r2SCAN with a full core hole predicts that an O atom (neighbours Ga at 1.80 Å (which has 4 O), Ga at 1.92 Å (4 O), In at 2.22 Å (6 O); 3.12 Å from the defect) at an O vacancy (charge 0; the missing O was bonded to 3 Ga; nearest metals Ga at 1.5 Å, Ga at 1.6 Å, Ga at 2.6 Å, In at 3.1 Å and Ga at 3.4 Å) in amorphous InGaO_x (In/Ga = 1/2) (remark: such values missed their lab check; a learned potential made the glass) has a shift of the onset of the O K-edge absorption (relative to the same atom without the defect) of -0.43 eV and a shift of the centroid of the O K-edge absorption (relative to the same atom without the defect) of 0.06 eV.
r2SCAN with a full core hole gives an O atom (neighbours Zn at 2.06 Å (which has 4 O), In at 2.17 Å (5 O), In at 2.18 Å (6 O), In at 2.18 Å (5 O); 3.25 Å from the defect) at an O vacancy (charge 0; the missing O was bonded to 3 In and 1 Zn; nearest metals In at 1.6 Å, Zn at 1.8 Å, In at 2.0 Å, In at 2.9 Å and In at 3.7 Å) in amorphous InZnO_x (In/Zn = 2/1) (remark: such values missed their lab check; a learned potential made the glass; includes a lasting rearrangement of the glass) a shift of the onset of the O K-edge absorption (relative to the same atom without the defect) of -0.28 eV and a shift of the centroid of the O K-edge absorption (relative to the same atom without the defect) of -0.12 eV.
LAK with a full core hole on r2SCAN geometries predicts that a hydroxyl's O at interstitial H (charge +1) in amorphous In-Zn oxide (In:Zn = 1:1) (remark: such values missed their lab check; a learned potential made the glass; some sites aren't minima in HSE06; some sites include a lasting rearrangement of the glass) has a shift of the onset of the O K-edge absorption (relative to the same atom without the defect, highest of 28 sites) of 2.38 eV, a scatter (1σ) of the shift of the onset of the O K-edge absorption (over 28 sites) of 0.31 eV, a shift of the onset of the O K-edge absorption (relative to the same atom without the defect, mean over the 9 sites where it's bonded to 2 In and 1 Zn) of 1.87 eV, a shift of the onset of the O K-edge absorption (relative to the same atom without the defect, mean over the 8 sites where it's bonded to 3 In) of 2.02 eV, a shift of the onset of the O K-edge absorption (relative to the same atom without the defect, mean over the 6 sites where it's bonded to 1 In and 2 Zn) of 2.02 eV and a shift of the onset of the O K-edge absorption (relative to the same atom without the defect, mean over the 4 sites where it's bonded to 3 Zn) of 1.80 eV.
LAK with a full core hole on r2SCAN geometries gives an O atom (neighbours Ga at 1.77 Å (which has 4 O), Ga at 1.79 Å (4 O); 2.09 Å from the defect) at an O vacancy (charge +2; the missing O was bonded to 3 Ga; nearest metals Ga at 1.6 Å, Ga at 2.2 Å, Ga at 2.6 Å, Ga at 3.3 Å and Ga at 3.4 Å) in amorphous Ga-Zn oxide (Ga:Zn = 5:1) (remark: such values missed their lab check; a learned potential made the glass; includes a lasting rearrangement of the glass) a shift of the onset of the O K-edge absorption (relative to the same atom without the defect) of -1.44 eV and a shift of the centroid of the O K-edge absorption (relative to the same atom without the defect) of -0.35 eV.
r2SCAN with half a core hole predicts that an O atom (neighbours Ga at 1.96 Å (which has 5 O), In at 2.11 Å (6 O), In at 2.19 Å (6 O), In at 2.27 Å (5 O); 2.09 Å from the defect) at an O vacancy (charge 0; the missing O was bonded to 2 In and 2 Ga; nearest metals Ga at 1.3 Å, In at 1.9 Å, In at 2.2 Å, Ga at 2.6 Å and Ga at 3.6 Å) in amorphous In-Ga oxide (In:Ga = 1:1) (remark: such values missed their lab check; a learned potential made the glass) has a shift of the onset of the O K-edge absorption (relative to the same atom without the defect) of -0.37 eV and a shift of the centroid of the O K-edge absorption (relative to the same atom without the defect) of -0.18 eV.
r2SCAN with half a core hole predicts that an O atom (neighbours Ga at 1.94 Å (which has 5 O), Ga at 1.98 Å (5 O), Zn at 1.99 Å (4 O), Zn at 2.48 Å (4 O); 2.53 Å from the defect) at an O vacancy (charge 0; the missing O was bonded to 1 In and 2 Zn; nearest metals Zn at 1.6 Å, In at 1.6 Å, Zn at 1.9 Å, Ga at 3.4 Å and Ga at 3.6 Å) in amorphous In-Ga-Zn-O (In:Ga:Zn = 1:2:1) (remark: such values missed their lab check; a learned potential made the glass) has a shift of the onset of the O K-edge absorption (relative to the same atom without the defect) of -0.91 eV and a shift of the centroid of the O K-edge absorption (relative to the same atom without the defect) of -0.32 eV.
r2SCAN with half a core hole gives an O atom (neighbours In at 2.03 Å (which has 5 O), In at 2.12 Å (5 O), In at 2.17 Å (5 O); 2.7 Å from the defect) at an O vacancy (charge 0; the missing O was bonded to 3 In; nearest metals In at 1.7 Å, In at 2.1 Å, In at 2.5 Å, In at 3.1 Å and In at 3.1 Å) in amorphous In-Ga-Zn-O (In:Ga:Zn = 4:1:1) (remark: such values missed their lab check; a learned potential made the glass; it may ionize in a larger cell) a shift of the onset of the O K-edge absorption (relative to the same atom without the defect) of -0.10 eV and a shift of the centroid of the O K-edge absorption (relative to the same atom without the defect) of -0.27 eV.
LAK with a full core hole on r2SCAN geometries gives a hydroxyl's O at interstitial H (charge +1) in amorphous In-Ga oxide (In:Ga = 2:1) (remark: such values missed their lab check; a learned potential made the glass; some sites include a lasting rearrangement of the glass) a shift of the onset of the O K-edge absorption (relative to the same atom without the defect, mean over 33 sites) of 1.87 eV, a shift of the onset of the O K-edge absorption (relative to the same atom without the defect, lowest of 33 sites) of 1.03 eV, a shift of the onset of the O K-edge absorption (relative to the same atom without the defect, highest of 33 sites) of 2.54 eV, a scatter (1σ) of the shift of the onset of the O K-edge absorption (over 33 sites) of 0.35 eV, a shift of the onset of the O K-edge absorption (relative to the same atom without the defect, mean over the 7 sites where it's bonded to 2 In) of 1.53 eV and a shift of the onset of the O K-edge absorption (relative to the same atom without the defect, mean over the 4 sites where it's bonded to 2 In and 1 Ga) of 2.04 eV.
r2SCAN with half a core hole predicts that an O atom (neighbours Ga at 1.91 Å (which has 5 O), Zn at 2.01 Å (5 O), Zn at 2.06 Å (4 O), Zn at 2.07 Å (4 O); 2.72 Å from the defect) at an O vacancy (charge 0; the missing O was bonded to 2 Ga and 1 Zn; nearest metals Ga at 1.5 Å, Ga at 1.6 Å, Zn at 2.3 Å, Zn at 3.3 Å and Ga at 3.6 Å) in amorphous GaZnO_x (Ga/Zn = 1/1) (remark: such values missed their lab check; a learned potential made the glass) has a shift of the onset of the O K-edge absorption (relative to the same atom without the defect) of -0.71 eV and a shift of the centroid of the O K-edge absorption (relative to the same atom without the defect) of -0.19 eV.
r2SCAN with a full core hole predicts that an O atom (neighbours Ga at 1.86 Å (which has 4 O), Ga at 1.87 Å (4 O), Ga at 1.92 Å (4 O); 2.07 Å from the defect) at an O vacancy (charge +2; the missing O was bonded to 3 Ga; nearest metals Ga at 2.1 Å, Ga at 2.2 Å, Ga at 3.0 Å, Ga at 3.1 Å and Ga at 3.3 Å) in amorphous Ga$_{2}$O$_{3}$ (remark: such values missed their lab check; a learned potential made the glass) has a shift of the onset of the O K-edge absorption (relative to the same atom without the defect) of 0.46 eV and a shift of the centroid of the O K-edge absorption (relative to the same atom without the defect) of -0.29 eV.
LAK with a full core hole on r2SCAN geometries predicts that an O atom (neighbours Ga at 1.87 Å (which has 4 O), Zn at 1.90 Å (4 O), Zn at 2.03 Å (4 O); 3.64 Å from the defect) at an O vacancy (charge 0; the missing O was bonded to 1 Ga and 2 Zn; nearest metals Zn at 1.3 Å, Ga at 1.6 Å, Zn at 2.2 Å, Zn at 3.4 Å and Ga at 3.4 Å) in amorphous Ga-Zn oxide (Ga:Zn = 1:2) (remark: such values missed their lab check; a learned potential made the glass) has a shift of the onset of the O K-edge absorption (relative to the same atom without the defect) of -0.33 eV and a shift of the centroid of the O K-edge absorption (relative to the same atom without the defect) of 0.20 eV.
LAK with a full core hole on r2SCAN geometries gives an O atom (neighbours Ga at 1.87 Å (which has 4 O), Ga at 1.87 Å (4 O), Zn at 1.92 Å (4 O); 3.9 Å from the defect) at an O vacancy (charge 0; the missing O was bonded to 3 Ga; nearest metals Ga at 1.4 Å, Ga at 2.2 Å, Ga at 2.8 Å, Zn at 3.3 Å and Ga at 3.3 Å) in amorphous GaZnO_x (Ga/Zn = 2/1) (remark: such values missed their lab check; a learned potential made the glass) a shift of the onset of the O K-edge absorption (relative to the same atom without the defect) of 0.44 eV and a shift of the centroid of the O K-edge absorption (relative to the same atom without the defect) of 0.01 eV.
r2SCAN with half a core hole predicts that an O atom (of a hydroxyl; neighbours In at 2.15 Å (which has 6 O), In at 2.25 Å (6 O), In at 2.27 Å (6 O); H at 0.992 Å; 0.99 Å from the defect) at interstitial H (charge +1; as a hydroxyl; nearest metals In at 2.6 Å, In at 2.6 Å, In at 2.6 Å, In at 2.7 Å and In at 2.8 Å) in amorphous In2O3 (remark: such values missed their lab check; a learned potential made the glass) has a shift of the onset of the O K-edge absorption (relative to the same atom without the defect) of 2.30 eV and a shift of the centroid of the O K-edge absorption (relative to the same atom without the defect) of 1.67 eV.
LAK with a full core hole on r2SCAN geometries gives an O atom (neighbours Ga at 1.96 Å (which has 4 O), Ga at 1.97 Å (4 O), In at 2.18 Å (5 O), In at 2.38 Å (6 O); 2.25 Å from the defect) at an O vacancy (charge +2; the missing O was bonded to 1 In and 2 Ga; nearest metals Ga at 2.1 Å, In at 2.3 Å, Ga at 3.1 Å, Ga at 3.5 Å and In at 3.6 Å) in amorphous InGaO_x (In/Ga = 1/5) (remark: such values missed their lab check; a learned potential made the glass) a shift of the onset of the O K-edge absorption (relative to the same atom without the defect) of 0.36 eV and a shift of the centroid of the O K-edge absorption (relative to the same atom without the defect) of -0.01 eV.
r2SCAN with half a core hole predicts that an O atom (neighbours Ga at 1.86 Å (which has 5 O), In at 2.10 Å (5 O), In at 2.10 Å (5 O); 2.57 Å from the defect) at an O vacancy (charge 0; the missing O was bonded to 3 In and 1 Zn; nearest metals In at 1.4 Å, In at 2.0 Å, In at 2.7 Å, Zn at 2.7 Å and Ga at 3.1 Å) in melt-quenched amorphous InGaZnO$_{4}$ (quench rate 3 K/ps) (remark: such values missed their lab check; a learned potential made the glass; it may ionize in a larger cell) has a shift of the onset of the O K-edge absorption (relative to the same atom without the defect) of -0.34 eV and a shift of the centroid of the O K-edge absorption (relative to the same atom without the defect) of -0.22 eV.
r2SCAN with half a core hole gives an O atom (neighbours Zn at 1.89 Å (which has 4 O), Zn at 2.01 Å (4 O), Zn at 2.02 Å (4 O), In at 2.31 Å (5 O); 3.3 Å from the defect) at an O vacancy (charge +2; the missing O was bonded to 2 In and 2 Zn; nearest metals In at 2.1 Å, Zn at 2.4 Å, In at 2.5 Å, Zn at 2.7 Å and Zn at 2.9 Å) in amorphous In-Ga-Zn oxide (In:Ga:Zn = 5:1:3) (remark: such values missed their lab check; a learned potential made the glass; includes a lasting rearrangement of the glass) a shift of the onset of the O K-edge absorption (relative to the same atom without the defect) of -0.20 eV and a shift of the centroid of the O K-edge absorption (relative to the same atom without the defect) of 0.10 eV.